Simulation summary

- Sc₃TeSe [P2₁/m]: SevenNet-0 (machine-learned potential) B_0 71 GPa